interstitial F near the interface of amorphous Al2O3 on amorphous InGaZn4O7 (5.3 Å into the amorphous Al2O3 from interface 1, bonded to 2 Al at charge +1, bonded to 1 Al at charge -1, Fermi level at the VBM of amorphous InGaZn4O7, against F2 molecules) was studied in DFT-HSE06 (remark: one site in one model; includes a wider rearrangement of the stack; not checked against measurements), where its formation energy (charge +1) equals -1.60 eV and its formation energy (charge 0) equals -0.61 eV.